Simulation summary

When the Si–H complex (Si_{La}–H_{i}) in A-type lanthana (C1-symmetric defect with net charge -2) is calculated with HSE06 at r²SCAN's lattice (remark: the structure may be metastable in r2SCAN), the average distance between the defect H atom and 2 neighboring La atoms is 2.483 Å and the average distance between the defect Si atom and 2 neighboring O atoms is 1.715 Å.